{"formula": "C30H26I2N6Pd", "sg": "P-1", "xc": "r²SCAN+rVV10", "average Bader charge of N [e]": -0.58, "average Bader charge of H [e]": 0.07, "average Bader charge of Pd [e]": 0.36, "average Bader charge of C [e]": 0.07, "average Bader charge of I [e]": -0.41}
{"formula": "hexagonal BaInSn", "sg": "P6_3/mmc, #194", "xc": "r²SCAN", "average Bader charge of Ba [e]": 1.23, "average Bader charge of In [e]": -0.31, "average Bader charge of Sn [e]": -0.92}